Crystal  Case  Theory  Remark  Result
amorphous InGaZnO4 (cooled at 3 K/ps)  O atom (bonded to 3 Ga; 3.08 Å from the defect) at an O vacancy holding one H (charge +1; as H on metal; the missing O was bonded to 2 In and 1 Zn; nearest metals Zn at 1.8 Å, In at 2.1 Å, In at 2.1 Å, Ga at 3.3 Å and Zn at 3.5 Å)  HSE06 on r2SCAN geometries  such values missed their lab check; a learned potential made the glass  electric quadrupole coupling constant C_Q of the O-17 nucleus 5.09 MHz
amorphous In-Ga-Zn oxide (In:Ga:Zn = 10:1:1)  O atom (bonded to 4 In at 2.13 to 2.25 Å), defect-free, quenched sample 1  r2SCAN  such values missed their lab check; a learned potential made the glass; the sign means little, as η is near 1  electric quadrupole coupling constant C_Q of the O-17 nucleus 2.63 MHz; quadrupole asymmetry parameter η 0.95
bare Ru(0001)  (1,3-cyclohexadiene)(p-cymene)ruthenium adsorbed on a full inhibitor layer of butanethiol (bound by BuSH → C4H9S* + ½ H2; 5.7 per nm²), less one molecule per cell,, 1.57 nm² cell, gas at 10 Pa  transition-state theory on rev-vdW-DF2//r2SCAN+rVV10  not checked against measurements; with estimated vibrations  log10 θ_eq of the intact molecule at 250 °C, neglecting reactions -8.9
Al(CH3CH(CH2)CH3)3 adsorbed on Al-terminated γ-TiAl(110)  -  rev-vdW-DF2  this method missed its lab check on binding energies; some starts fell apart, so it may be short-lived  free energy of adsorption with harmonic vibrational contributions at 200 °C and 10 Pa 0.44 eV; free energy of adsorption with harmonic vibrational contributions at 300 °C and 10 Pa 0.75 eV; free energy of adsorption with harmonic vibrational contributions at 400 °C and 10 Pa 1.06 eV
an O vacancy holding two H in amorphous In-Ga-Zn oxide (In:Ga:Zn = 3:2:1)  mean over sites  DD-PBE0 + transition-state theory with r2SCAN prefactors  a learned potential made the glass; not checked against measurements; in r2SCAN it would probably ionise first at some sites  log10 hopping rate [s⁻¹], easiest (lowest-E_a) H hop among metals, charge 0, 100 °C 1.5; log10 hopping rate [s⁻¹], easiest (lowest-E_a) H hop among metals, charge 0, 250 °C 4.7; log10 hopping rate [s⁻¹], easiest (lowest-E_a) H hop among metals, charge 0, 400 °C 6.4
MoOF4/NH3 thermal ALD process for Mo on Mo(110)  doses: 10 Pa for 2 s then 100 Pa for 10 s, with 5 s purges  a mean-field microkinetic model on RPBE//rev-vdW-DF2 (worse than guessing on published processes)  this model missed its lab check; saturation is unsure, as dense layers rebuild the surface; no growth of Mo; that may be false, as this functional puts deposition too far uphill  net areal density of Mo atoms added per cycle at 100 °C 0.00 atoms/nm²; net areal density of Mo atoms added per cycle at 200 °C 0.00 atoms/nm²; net areal density of Mo atoms added per cycle at 300 °C 0.00 atoms/nm²
gas-phase reaction [ZrI4]2 → 2 ZrI4  -  ωB97M(2)//PBE0-D3(BJ)  not checked against measurements  Δ_dissH(298 K) 47.6 kJ mol⁻¹
gas-phase dissociative electron attachment e⁻ + ZrCl3(NHMe) → ZrCl3⁻ + NHMe  -  r2SCAN-D4//ωB97X-D3(BJ)  not checked against measurements; a ground state's spin is unsure  reaction threshold energy from thermochemistry at 0 K 2.59 eV
amorphous Al2O3 bearing 7.2 OH groups per square nanometer  surface Al atom (bonded to 5 O, and to N of the adsorbate; 1.9 Å below the adsorbate-free surface's top heavy atom) beside intact adsorbed pyridine, areal coverage of 0.90 per square nanometer  HSE06 ΔSCF on r2SCAN+rVV10 geometries  one small patch, and a learned potential made the glass; the surface is metastable, as it has a lower form; its calibration, in a metal, may not carry over  aluminum 2p3/2 ionisation energy referred to the adsorbate-free surface's vacuum level after calibration against a single measured line 79.65 eV
Chevrel-phase SnMo6Se8  r2SCAN-relaxed structure  LAK + Boltzmann transport with a constant mean free path  not checked against measurements  three-axis average of the transverse orbital MR at a field-mean free path product of 100 T nm 2.4 %; three-axis average of the transverse orbital MR at a field-mean free path product of 1000 T nm 74 %; orbital Δρ/ρ (B ∥ I, three-axis average, Bℓ = 100 T nm) 1.0 %; orbital Δρ/ρ (B ∥ I, three-axis average, Bℓ = 1000 T nm) 18 %
breakup of surface-bound CH2OH into an adsorbed HCHO fragment and one hydrogen adatom on the scandium/silicon-terminated (010) face of ScSi (c the shortest axis, b the longest)  -  rev-vdW-DF2  this method missed its lab check  activation barrier relative to the adsorbed reactant 0.66 eV
amorphous Si3N4 with 4.3 NH2 and 4.3 NH per nm²  RuO4 adsorbed on a full inhibitor layer of butanoic acid (bound by nPrCOOH + NH2* → C4H7O2* + NH3; 4.3 per nm²), less one molecule per cell,, 1.16 nm² cell  optB88-vdW//r2SCAN+rVV10  not checked against measurements; one patch of a glass that a learned potential made; the slab has a lower form  adsorption energy for molecular (undissociated) adsorption, negative if favourable -0.55 eV
monoclinic P21/c HfO2 with 6.25% cation-site Gd doping and 1.56% of O sites vacant for charge compensation  in-plane lattice fixed to the polar phase's (111) plane at -2% biaxial strain, most stable orientation of this phase, one Hf30Gd2O63 special quasirandom structure  r2SCAN+rVV10  the monoclinic phase is strongly distorted  effective coordination number of Gd 6.7; mean Gd bond length 2.312 angstrom; effective coordination number of Hf 6.3; mean Hf bond length 2.112 angstrom; effective coordination number of O 3.3; mean O bond length 2.123 angstrom
amorphous oxide of In and Ga in the atomic ratio 1:1  Ga atom (neighbours O at 1.87, 1.88 and 1.91 Å; nearest metal Ga at 3.19 Å; 1.82 Å from the defect) with the most spin in its sphere at an O vacancy (charge +1; the missing O was bonded to 3 In and 1 Ga; nearest metals Ga at 1.8 Å, In at 2.3 Å, In at 2.6 Å, In at 2.7 Å and Ga at 3.6 Å)  LAK on r2SCAN geometries  a learned potential made the glass; this form is never the stable one in HSE06  site-projected s spin magnetisation (PAW sphere) 0.124 electrons; p-projected spin density integrated over the atomic PAW sphere 0.098 electrons; l = 2 spin population in the atom's PAW augmentation sphere 0.006 electrons
substitutional Ru at the Ni site 3.3 Å below the Ni/Si-terminated NiSi(010) surface  crystal axes b, a, c in order of increasing length  RPBE on rescaled rev-vdW-DF2 geometries  the same calculation in rev-vdW-DF2 missed its lab check on pure metals  E_sub (Ru from Ru(s), Ni to FM Ni(s)) -0.01 eV; segregation energy E_seg with respect to the same type of site at a depth of 5.0 Å (negative if this site is favoured) -0.02 eV
F interstitial in a stack of monoclinic ZrO2(010) between two TiN(001) electrodes  1.9 Å from the terminating plane of the electrode at interface 1, density per area 9.2×10¹³ cm⁻²  r2SCAN  one site in one model; the defect moves or rebonds away from this site; not checked against measurements  defect formation energy, E_F set by the metal electrode, μ from the total energy of the F2 molecule -5.13 eV
gas-phase reaction SiCl3(CH2CH2CH3) + cyclo[OSiH2OSiH2OSiH2OSiH2] → SiCl2(CH2CH2CH3)(OSiH2OSiH2OSiH2OSiH2Cl)  second reactant: a molecular model of a siloxane ring of four Si; surface modeled: silica  ωB97X-D3(BJ)  -  Hirshfeld charge on the less positive Si at the reaction site in the product 0.41 e; Hirshfeld charge on the more positive Si at the reaction site in the product 0.43 e
t-phase HfO2 (P42/nmc) with 3.12% Ba (cation-site basis) and 1.56% compensating O vacancies (O-site basis)  in-plane lattice fixed to the polar phase's (111) plane at -3% biaxial strain, most stable orientation of this phase, one Hf31BaO63 special quasirandom structure  LDA  not checked against measurements; the tetragonal cell is distorted, and is tetragonal only on average  calculated energy gap (counting any defect levels) 4.03 eV
amorphous HfO2 surface bearing 6.7 OH groups per nm²  reaction [C6H13S]* + HfCp(NMe2)3 → NMe2* + [C6H13S]Hf(C5H5)(NMe2)2 (HfCp(NMe2)3 = (cyclopentadienyl)tris(dimethylamido)hafnium) at a full inhibitor layer of hexanethiol (bound by HexSH + OH* → C6H13S* + H2O; 4.2 per nm²), A = 1.19 nm², P = 10 Pa  transition-state theory on ωB97M-V//r2SCAN+rVV10  not checked against measurements; a higher saddle may lie on the way; from a constrained structure, not a true saddle; one patch of a glass that a learned potential made; with estimated vibrations  Arrhenius activation energy of the reaction from the adsorbed state at 250 °C 2.62 eV; log10(k/s⁻¹) from the adsorbed state at 250 °C -17.1; log10 of the reaction probability at 250 °C -29.5
c-Si  point defect Zn_i, total magnetization (μB): 1 for q = +1, 0 for q = 0  HISS  this method missed its lab check  (+/0) thermodynamic transition level above the valence band edge 0.97 eV; (+/0) thermodynamic transition level below the conduction band edge 0.45 eV
amorphous multicomponent oxide with In, Ga and Zn cations in a mole ratio of 4:1:1  In atom (bonded to 6 O; 3.04 Å from the defect) at interstitial H (charge +1; as a hydroxyl; nearest metals In at 2.7 Å, In at 2.7 Å, In at 2.8 Å, In at 3.0 Å and In at 3.1 Å)  LAK on r2SCAN geometries  such values missed their lab check, which had only other elements; a learned potential made the glass; the structure isn't a minimum in HSE06; includes a lasting rearrangement of the glass  ¹¹⁵In quadrupolar coupling constant C_Q 266 MHz
gaseous YCp3(PH3)  -  PBE0-D3(BJ)  -  magnitude of the dipole moment 2.55 D; energy of the highest-lying occupied molecular orbital -5.46 eV; calculated HOMO-LUMO energy gap 4.89 eV; zero point energy 732.0 kJ mol⁻¹; S°(298 K) 549 J/(mol K); harmonic wavenumber of the strongest infrared band 790 cm-1
4H-SiC  P_Si-F_C complex, 4H polytype, charge +1, spin 1/2, on the hexagonal site of Si and the quasi-cubic site of C, about C1 symmetry, nucleus: C with 4 Si at 1.88 to 1.89 Å, 1.88 Å from the atom with the most spin  HSE06  -  isotropic HFCC for ¹³C 8.75 MHz; dipolar part of the ¹³C hyperfine interaction, (A∥ − A_iso)/2 3.29 MHz; N↑ − N↓ in the atom's Voronoi cell 0.037 electrons; l = 0 projected spin population in the atom's PAW sphere 0.001 electrons; p-projected spin magnetization within the atom's PAW sphere 0.010 electrons
bare C54-TiSi2(001)  surface Ti atom (bonded to 7 Si, and to N of the adsorbate; level with the adsorbate-free surface's top heavy atom) beside intact adsorbed N2O, coverage 0.64 per nm²  r2SCAN on r2SCAN+rVV10 geometries  the thin slab distorts; the surface is metastable, as it has a lower form; at best metastable, as a reacted form is lower  Bader charge on Ti in the ground state 1.37 e; q_Bader(Ti) with the core hole (hole charge included) 0.97 e
amorphous In-Ga-Zn oxide (In:Ga:Zn = 3:1:2)  O atom (neighbours Ga at 1.86 Å (which has 4 O), Zn at 1.87 Å (4 O), In at 2.16 Å (5 O); 3.18 Å from the defect) at an O vacancy (charge +1; the missing O was bonded to 1 In and 2 Zn; nearest metals In at 2.0 Å, Zn at 2.1 Å, Zn at 2.2 Å, In at 3.3 Å and Ga at 3.5 Å)  r2SCAN  a learned potential made the glass; this form is never the stable one in HSE06  site-projected s spin magnetisation (PAW sphere) 0.005 electrons; p-projected spin density integrated over the atomic PAW sphere 0.075 electrons
gaseous RuS⁺  sextet, cation of: ruthenium monosulfide  ωB97M-V//ωB97X-D3(BJ)  the doublet is spin-contaminated, so the true gap may differ much; a ground state's spin is unsure  doublet–sextet electronic energy gap, E(doublet) − E(sextet) 0.41 eV
substitutional Al_Hf in the a-HfO2-based stack between TaN(001) electrodes, O excess 4.8 nm⁻²  7-fold O-coordinated site in a-HfO2, 9.7 Å from the electrode's outermost plane at interface 1, 8.0×10¹³ cm⁻²  HSE06  one site in one model; includes a wider rearrangement of the stack; a hybrid's energy for a metal is a doubtful reference; not checked against measurements  formation enthalpy at the electrode's Fermi energy, relative to fcc Al and hcp Hf metals 0.39 eV
(101) face of low cristobalite (SiO2) bearing 4.9 F atoms per nm²  etch step (*O)2SiF2 + CF4(g) → (*O)SiF3 + *OCF3 (CF4 breaking the Si-O back bond; once the site has reacted with 1 HF), 1.63 nm² surface cell  transition-state theory on r2SCAN+rVV10  this method missed its lab check on barriers  common logarithm of the rate in s⁻¹ per empty site for crossing the barrier from the gas at 1 Torr and 25 °C -50.0; common logarithm of the rate in s⁻¹ per empty site for crossing the barrier from the gas at 1 Torr and 250 °C -27.9; common logarithm of the rate in s⁻¹ per empty site for crossing the barrier from the gas at 1 Torr and 600 °C -15.9; log10 of the rate constant in s⁻¹ for reaction from the adsorbed state at 25 °C -43.4; log10 of the rate constant in s⁻¹ for reaction from the adsorbed state at 250 °C -19.9; log10 of the rate constant in s⁻¹ for reaction from the adsorbed state at 600 °C -7.4
the reactant complex of the gas-phase insertion Al(CH3)2Cl + SiCl2 → Al(SiCl2CH3)(CH3)Cl  singlet  PBE0-D3(BJ)//ωB97X-D3(BJ)  not checked against measurements  ΔH(298 K) relative to separated reactants -91.0 kJ mol⁻¹
aqueous [In(C2O4)3]³⁻  octahedral, singlet, ligand bound by 6 carboxyl O; ligand, in any protonation state: oxalate  B3LYP-D4/C-PCM with 12 explicit outer waters  -  mean In–O_carboxyl distance 2.182 angstrom; number of hydrogen bonds donated to outer-sphere water molecules 0.00; no. of H-bonds accepted from outer H₂O 10
Rh(cyclo[C(CHCH3)CHCHCHCH]) on the Rh(111) surface  -  rev-vdW-DF2  -  shortest rhodium-rhodium bond from adsorbate to surface 2.47 angstrom; smallest bond length between C of the adsorbate and Rh of the surface 2.11 angstrom; longest Rh–C bond in the adsorbed species 2.35 angstrom; adsorbate Rh–H bond length 1.91 angstrom; adsorbate C–H bond length 1.17 angstrom; maximum C-C bond length within the adsorbate 1.51 angstrom
gas-phase ion-pair process e⁻ + CHF2CN → CHF2⁺ + CN⁻ + e⁻  parent molecule: difluoroacetonitrile  B2GP-PLYP-D3(BJ)//ωB97X-D3(BJ)  not checked against measurements  reaction threshold energy from thermochemistry at 0 K 9.62 eV